| Crystal | Case | Theory | Mean Cu-O bond length [Å] | Shortest intermolecular C-H contact [Å] | Shortest intermolecular H-H contact [Å] | Shortest intermolecular C-C contact [Å] | Shortest intermolecular Cu-C contact [Å] |
|---|---|---|---|---|---|---|---|
| solid Cu(thd)2 | molecular crystal, space group P21/c, 2 formula units per primitive cell | rev-vdW-DF2 | 1.920 | 2.76 | 2.27 | 3.56 | 3.59 |